DFT results

Within rev-vdW-DF2, the loss of one H atom from adsorbed CH₂CCH to the Mo(111) surface, leaving CH₂CC* and H* is found to have a length of the breaking C-H bond in the transition state of 1.53 Å, a magnitude of the imaginary frequency at the transition state in the rigid-slab approximation of 1001 1/cm, a Q_ads^TS (Bader, net) of -1.68 e and a change in forward activation energy on including zero-point energy of -0.12 eV. Within ωB97M-V//ωB97X-D3(BJ), the gas-phase dissociation AuBr3⁻ → AuBr2 + Br⁻ (remark: not checked against measurements) is found to have a dissociation energy D_0 of 2.13 eV.